First-principles data

Calculations on Mg2Co3Ga (R-3m) with HSE (remark: doubtful) yield a B0 of 90 GPa. Calculations on CsKLi2Te2 (P4mm) with GGA-PBEsol yield a B0 of 17 GPa. Calculations on LaPdZnSi2 (I-4m2) with GGA-PBEsol yield a B0 of 119 GPa. Calculations on ScInN2 (P2/m) with PET-OMat-S (machine-learned potential) yield a B0 of 177 GPa.